Computed values

Q: What does r2SCAN+U give for monoclinic SrCoRuO5 (strontium cobalt ruthenium oxide) (C2/c)?
A: The largest atomic moment is 2.71 μB, the magnetisation is 0.11 T and the lead of parallel spins over the best other order is -254 meV per magnetic atom.